{"compound": "La4Se7S", "space_group": "P1, no. 1", "system": "temperature: 300, mass of: S, mass: 79.0", "method": "Boltzmann equation in r²SCAN, with S's mass set to 79", "wave-like tunneling fraction of the lattice thermal conductivity at 300 K from the Boltzmann transport equation in r2SCAN with the mass of one element altered [%]": 10.30, "four-phonon contribution to the total scattering rate of heat-carrying phonons at 300 K with one element's mass modified (BTE, r2SCAN) [%]": 7.4, "mean free path above which phonons carry half of the heat at 300 K (Boltzmann transport equation, r²SCAN, altered mass for one element) [nm]": 15.8, "a-axis lattice thermal conductivity κ_lat at 300 K with mass substitution on one element (r2SCAN, phonon BTE) [W m⁻¹ K⁻¹]": 1.92, "b-axis lattice thermal conductivity at 300 K (BTE, r2SCAN) with the atomic mass of one element changed [W m⁻¹ K⁻¹]": 1.69, "phonon thermal conductivity in the c direction at 300 K from the BTE with r2SCAN force constants and one element assigned a different mass [W m⁻¹ K⁻¹]": 1.90}